Computed values

DFT (PBE) run on Co3Zn (P63/mmc) finished: magnetic moment = 1.17 μB per atom
r2SCAN meta-GGA run on Mn2FeGaN (C2/m) finished: magnetic moment = 0.00 μB per atom
r2SCAN meta-GGA run on RbTlGeTe4 (I-4) finished: magnetic moment = 0.00 μB per atom
DFT (PBE) run on TmPd2Sb (Fm-3m) (remark: 4f moments left out) finished: magnetic moment = 0.00 μB per atom
r2SCAN meta-GGA run on Ag5CuPt2O8 (P2/m) finished: magnetic moment = 0.02 μB per atom
r2SCAN meta-GGA run on La2Al3GeH2 (P1) finished: magnetic moment = 0.00 μB per atom
r2SCAN+rVV10 run on AgMnTe2 (P4/mmm) (remark: the magnetic order is undecided) finished: magnetic moment = 0.00 μB per atom
r2SCAN+rVV10 run on RbUF6 (Cmme) finished: magnetic moment = 0.00 μB per atom
r2SCAN+U+rVV10 run on fluorite-type manganese difluoride finished: magnetic moment = 0.00 μB per atom
r2SCAN meta-GGA run on Fe9Ir7 (Pm-3m) finished: magnetic moment = 2.27 μB per atom
r2SCAN meta-GGA run on URePN (P4/nmm) finished: magnetic moment = 0.36 μB per atom
r2SCAN meta-GGA run on CdZnF4 (I41/amd) finished: magnetic moment = 0.00 μB per atom
r2SCAN+D3 run on PBr6Cl11 (R3) finished: magnetic moment = 0.00 μB per atom
r2SCAN+rVV10 run on Pb2MgF6 (P-3) finished: magnetic moment = 0.00 μB per atom
r2SCAN+rVV10 run on cubic inverse perovskite Ca3SiO finished: magnetic moment = 0.00 μB per atom
DFT (PBE) run on Sr2PtGe (Cmcm) finished: magnetic moment = 0.00 μB per atom
r2SCAN+rVV10 run on Cu2ZnCl4 (I-4) finished: magnetic moment = 0.00 μB per atom
r2SCAN meta-GGA run on GdB6 (Pm-3m) finished: magnetic moment = 0.00 μB per atom
DFT (PBE) run on sodium metasilicate (Na2SiO3) (Cmc21) finished: magnetic moment = 0.00 μB per atom
r2SCAN+U+rVV10 run on MnCl3 (R-3) finished: magnetic moment = 1.00 μB per atom
r2SCAN+rVV10 run on KCaNi4As4 (P4/mmm) finished: magnetic moment = 0.00 μB per atom
r2SCAN+D4 run on Au3TeBr (R3m) finished: magnetic moment = 0.00 μB per atom
r2SCAN+rVV10 run on K2CaSe2 (P-3m1) finished: magnetic moment = 0.00 μB per atom
r2SCAN meta-GGA run on Ac3HfAs5 (P63/mcm) finished: magnetic moment = 0.00 μB per atom
HSE06 hybrid DFT run on chalcopyrite CdGeP2 (I-42d) finished: magnetic moment = 0.00 μB per atom
r2SCAN0 run on RaBa2Cl6 (P-3m1) finished: magnetic moment = 0.00 μB per atom
r2SCANh run on Ra2LaTaO6 (R3) finished: magnetic moment = 0.00 μB per atom
r2SCAN+rVV10 run on cobalt oxide hydroxide (CoO(OH)) (Pnma) finished: magnetic moment = 0.00 μB per atom
r2SCAN meta-GGA run on HfOsGa2 (Cmcm) finished: magnetic moment = 0.00 μB per atom
r2SCAN+rVV10 run on EuHfO3 (Imma) (remark: the magnetic order is undecided) finished: magnetic moment = 1.40 μB per atom
r2SCAN meta-GGA run on NiZrSe2 (P3m1) finished: magnetic moment = 0.00 μB per atom
HSE06 hybrid DFT run on MgAl2O(BO3)2 (R-3c) finished: magnetic moment = 0.00 μB per atom